tetragonal Mg₂SiTe₄ (I4̄2m, tetragonal)
functional: DSH
calculated band gap: 2.80 eV

1T-VSe₂, -0.8% biaxial strain in the (0001) plane
functional: r²SCAN+D3(BJ)+SOC
calculated band gap: 0.00 eV

orthorhombic Ti₅W (Cmmm, orthorhombic)
functional: OFR2
calculated band gap: 0.00 eV

orthorhombic La₂GeSi (Amm2, orthorhombic)
functional: HSE12
calculated band gap: 0.00 eV

rhombohedral Ga₃BP₄ (R3m, rhombohedral)
functional: evGW@r²SCAN
calculated band gap: 1.79 eV

SnSi3 (P3m1), -2% uniaxial strain along [0001]
functional: r²SCANh
remark: doubtful
calculated band gap: 0.58 eV

Zn2GaAl2 (I4/mmm)
functional: HISS
calculated band gap: 0.00 eV

orthorhombic Cu₆SnWSe₄S₄ (Imm2, orthorhombic), +2.4% biaxial strain in the (010) plane
functional: DD-RSH-CAM
calculated band gap: 1.76 eV

GaSBr (Pmn21)
functional: HISS
calculated band gap: 3.91 eV

cubic TiPtSn (F4̄3m, cubic), on the lattice of TiPtGe
functional: M11
calculated band gap: 5.96 eV

orthorhombic CaZn₂Al₂ (Fmmm, orthorhombic)
functional: HSE12
calculated band gap: 0.00 eV

rock-salt InN (Fm-3m)
functional: LDA
calculated band gap: 0.27 eV
experimental value: InN (P63mc): band gap = 0.7 eV (approximate)